{"formula": "Tl2PtSe2", "sg": "Pbam", "case": "(100) surface", "xc": "r2SCAN+rVV10", "valence band maximum below the vacuum level [eV]": 4.25}
{"formula": "scheelite-type calcium molybdenum oxide", "sg": "I4₁/a", "case": "(0 0 1) facet", "xc": "r²SCAN", "valence band maximum below the vacuum level [eV]": 7.74}
{"formula": "CdCsBr₂Cl", "sg": "P4/mmm", "case": "(2 1 1) facet", "xc": "r²SCAN", "valence band maximum below the vacuum level [eV]": 7.20}
{"formula": "indium(III) antimonide (InSb)", "sg": "Pbam", "case": "(1 0 0) facet", "xc": "r2SCAN+rVV10", "valence band maximum below the vacuum level [eV]": 4.79, "expt.": "InSb (F-43m): ionisation energy = 4.8 eV (photoemission threshold)"}
{"formula": "NiGeO₃", "sg": "Pnma", "case": "(0 0 1) facet", "xc": "r2SCAN+U", "valence band maximum below the vacuum level [eV]": 6.86}
{"formula": "ZnCd₂MgSb₄", "sg": "P2₁", "case": "(0 0 1) facet", "xc": "r²SCAN", "valence band maximum below the vacuum level [eV]": 4.67}
{"formula": "chalcopyrite CdSiAs2", "sg": "I-42d", "case": "(110) surface", "xc": "r²SCAN", "valence band maximum below the vacuum level [eV]": 5.43}
{"formula": "Pb2Bi2Te2Se3", "sg": "P-3m1", "case": "(0001) surface", "xc": "r2SCAN+rVV10", "valence band maximum below the vacuum level [eV]": 5.59}
{"formula": "Ba₄Bi₂Cd₂O₁₂", "sg": "Cm", "case": "(0 1 0) facet", "xc": "r²SCAN", "valence band maximum below the vacuum level [eV]": 4.07}
{"formula": "Al₂SiO₅", "sg": "I4₁/amd", "case": "(0 0 1) facet", "xc": "r²SCAN", "valence band maximum below the vacuum level [eV]": 7.16}
{"formula": "TiSi₂O₆", "sg": "C2", "case": "(0 0 1) facet", "xc": "r²SCAN", "valence band maximum below the vacuum level [eV]": 8.50}
{"formula": "NaZnSnSb", "sg": "P212121", "case": "(110) surface", "xc": "r²SCAN", "valence band maximum below the vacuum level [eV]": 3.94}
{"formula": "Zn₂MgSe₂S", "sg": "P3m1", "case": "(112̄0) facet", "xc": "r²SCAN", "valence band maximum below the vacuum level [eV]": 6.11}
{"formula": "KHg2F5", "sg": "P21/c", "case": "(010) surface", "xc": "r²SCAN", "valence band maximum below the vacuum level [eV]": 7.55}
{"formula": "CdTi2O5", "sg": "Cmcm", "case": "(021) surface", "xc": "r²SCAN", "valence band maximum below the vacuum level [eV]": 6.54}
{"formula": "NaBaBr3", "sg": "Cmcm", "case": "(130) surface", "xc": "r²SCAN", "valence band maximum below the vacuum level [eV]": 6.28}